Task: estimate the r2SCAN meta-GGA result for Ti4Nb2Bi in C2.
Answer: ρ × λ (worst axis) 37.7 ×10⁻¹⁶ Ω m²